Q: What does LDA give for CaTlTeI in R3m, #160 (remark: without LO-TO splitting)?
A: The highest Γ-point phonon frequency is 201 cm-1.

Task: estimate the r²SCAN+D3(BJ) result for MgYPdAg in F4̄3m, #216.
Answer: DOS within ~0.2 eV of E_F 0.609 states/eV per atom and mean Fermi velocity ⟨v_F⟩ 6.313 10⁵ m/s

Q: What does HSE06 give for an aluminum-for-indium substitution in Sc₃InGaN₅ in Imm2, #44 (1 out of 5)?
A: The calculated widest DOS gap near the Fermi level E_F is 2.143 eV and the calculated energy separation between the highest filled and lowest empty states is 2.143 eV.

Q: What does r²SCAN-L give for Ga₂S₂Se in I4₁md, #109?
A: The volume per atom is 24.8 Å^3/atom.

Task: estimate the LDA result for a nitrogen-for-sulfur substitution in UPS in P4/nmm, #129 (1 out of 8).
Answer: substitution energy 1.01 eV

Q: What does r²SCAN give for K₂NbCl₆ (potassium hexachloroniobate(IV)) in P3̄m1, #164?
A: The ΔE_f is -1.85 eV/atom.
As measured, K2NbCl6 (Fm-3m) has a formation enthalpy of -1594 kJ/mol, or -1.836 eV/atom.

Q: What does HISS give for Cu substituting for Al in V2AlC MAX phase in P63/mmc (25% Cu)?
A: The DOS within ~0.4 eV of E_F is 0.402 states/eV per atom.

Task: estimate the r²SCAN result for an oxygen-for-fluorine substitution (site 1 of 5) in NaHf₂VF₁₁ in C2/m, #12 (1 out of 22).
Answer: lattice constant a 9.050 Å, b-axis lattice constant 6.743 Å, c lattice constant 7.632 Å, average distance from the impurity site to the 2 nearest atoms 1.922 Å and relative change in volume per atom -2.467 %

Task: estimate the HSE06 result for BeZnSe2 in P-4m2.
Answer: calculated widest DOS gap near the Fermi level E_F 3.508 eV and calculated energy separation between the highest filled and lowest empty states 3.508 eV

Q: What does r²SCAN+rVV10 give for a neutral carbon monovacancy (next to 6 Ti) in Ti₃CrC₄ in R3̄m, #166 (32-atom supercell, elemental reference states) (remark: doubtful: it includes the strain energy of another functional's geometry)?
A: The defect formation energy is 1.29 eV.

Task: estimate the LDA result for a neutral Li-on-Si antisite in LiScNiSi in F-43m (32-atom cell).
Answer: net magnetic moment of the simulation cell (spin only) 1.002 Bohr magnetons and maximum local spin moment 0.086 Bohr magnetons

Task: estimate the PBEsol result for TmPtP in P6̄m2, #187.
Answer: lattice constant a 4.059 Å and c lattice constant 3.915 Å

Task: estimate the PBEsol result for Re₆Fe₆AlGa₃ in Fmm2, #42.
Answer: ΔE_f 0.11 eV/atom

Q: What does MS-PBEl give for the AgHg₂InS₄ (010) surface in Cm, #8 (6.2 Å thick)?
A: The calculated minimum vertical band gap is 1.671 eV.

Task: estimate the HSE06 result for an indium-for-zinc substitution (site 1 of 4) in Cd₂Zn₄S₅Se in R3m, #160 (1 out of 16).
Answer: calculated widest DOS gap near the Fermi level E_F 1.179 eV and calculated energy separation between the highest filled and lowest empty states 0.000 eV

Q: What does r²SCAN give for a neutral aluminum-on-magnesium antisite defect in Mg₃Y₃CuZnAl in P6̄, #174 (27-atom supercell, elemental reference states)?
A: The defect formation energy is -0.61 eV.

Q: What does r²SCAN give for a neutral Zn vacancy in Ag4Zn3 in Cmmm (28-atom cell, Zn-rich) (remark: doubtful)?
A: The defect formation energy is 0.47 eV.

Task: estimate the r²SCAN result for Ta₅Nb₃W₈ in Cmm2, #35.
Answer: lattice constant a 3.223 Å, b-axis lattice constant 4.589 Å and c lattice constant 36.29 Å

Q: What does PET-OMat-S (machine-learned potential) give for the Mg₃Y₃PtPd₂ (101̄0) surface in P6̄2m, #189 (6.3 Å thick)?
A: The surface energy is 1.03 J/m².

Q: What does HSE06 give for the Ti₂TaNbC₃ (112̄0) surface in R3m, #160 (7.7 Å thick) (remark: doubtful: it includes the strain energy of another functional's geometry)?
A: The surface energy is 3.35 J/m².

Task: estimate the LDA result for the (10-10) surface of MgYAl in P-62m (19.0 Å film) (remark: doubtful: it includes the strain energy of another functional's geometry).
Answer: surface energy 1.50 J/m²

Q: What does r²SCAN give for a gallium-for-cobalt substitution in hexagonal MnCoGe (1 out of 12)?
A: The substitution energy is 1.29 eV.

Q: What does r²SCAN give for Cs4IrS4 in C2/m (remark: not the ground state)?
A: The polycrystalline shear modulus in the Voigt-Reuss-Hill approximation is 7.34 GPa, the aggregate Young's modulus Y (VRH) is 19.16 GPa, the frequency of the highest optical mode at Γ in the computed cell is 374.1 cm-1, the maximum local spin moment is 1.379 Bohr magnetons, the Poisson's ratio ν_H in the Hill approximation is 0.305 and the polycrystalline longitudinal sound velocity is 2.449 km s⁻¹.

Q: What does r²SCAN give for the Ba₂Pt₂Al (112̄0) surface in R3̄m, #166 (8.7 Å thick)?
A: The vacuum work function is 2.36 eV.